DFT results

* Ag2HgGeS3Se(010) slab (Cm, #8), 15.9 Å film: DFT-HSE06 computed minimum direct energy gap 1.688 eV
* Zr8In2C3N3 (P-3m1, #164), Pb-on-Zr substitution (next to 6 C), 1 in 24: DFT (LDA) (remark: doubtful: it includes the strain energy of another functional's geometry) substitution energy E_sub 7.8 eV
* Mg2Cr2O7(110) slab (C2/m, #12), 9.9 Å film: DFT-r2SCAN surface energy σ 0.6 J m⁻²
* ordered HfZr0.5Ti0.5N (Amm2, #38), neutral Hf vacancy defect, 24-atom cell: DFT-HSE06 mean density of states in a window of roughly ±0.4 eV centred on EF 0.398 states/eV per atom
* CdIn4P4Se (R3m, #160): mBEEF me* 0.08 m_e
* MgAu2Bi (P4/mmm): r2SCAN+SOC (remark: doubtful) mean density of states in a window of roughly ±0.4 eV centred on EF 0.341 states/eV per atom
* LaRuIrB2 (I-4m2, #119): DFT-PBEsol mean density of states in a window of roughly ±0.2 eV centred on EF 0.266 states/eV per atom, G_VRH 79.28 GPa, Young's modulus E in the Hill approximation 199.0 GPa, C11 336.2 GPa, C12 114.0 GPa, C13 55.99 GPa
* ScS (P63/mmc), (10-10) surface, 12.3 Å film: rev-vdW-DF2 work function Φ 3.9 eV
* NbSe2IBr (P-1, #2): HSE06+D3(BJ) computed largest spacing between adjacent energy levels near the Fermi level 1.689 eV, computed energy separation between the highest filled and lowest empty states 1.689 eV
* CaPd12 (P6/mmm, #191), Co-on-Pd substitution (10-fold site), 1 in 36: DFT-HSE06 (remark: doubtful: it includes the strain energy of another functional's geometry) substitution energy E_sub -1.7 eV
* Ba3AsPO2Se6 (P3m1): DFT-r2SCAN (remark: doubtful) me* 0.35 m_e
* K4IBrCl2F4 (Amm2): DFT-r2SCAN volume per atom 24 Å³/atom
* ordered GaTe0.25S0.75 (Cm, #8): PET-OMAD-S+D3(BJ) (machine-learned potential) bulk modulus B0 36 GPa
* In3Ga4P7 (R3m, #160), Sn-on-Ga substitution (site 4 of 4), 1 in 12: DFT-HSE06 (remark: doubtful: the run may have ended in a false, metastable or unconverged electronic or spin state) computed largest spacing between adjacent energy levels near the Fermi level 0.964 eV
* TaNb5C3 (R3, #146), Mo-on-Ta substitution, 1 in 4: DFT-HSE06 mean density of states in a window of roughly ±0.4 eV centred on EF 0.277 states/eV per atom
* YInV2O8(100) slab (I-4m2, #119), 7.0 Å film: DFT-HSE06 computed minimum direct energy gap 4.289 eV